DFT results

Q: What does AM05+SOC give for B2 AlRh (under biaxial strain of +2% in the (111) plane, other dimensions fixed)?
A: The density of states within about 0.2 eV of the Fermi level is 0.336 states/eV per atom and the mean Fermi velocity is 4.970 10⁵ m/s.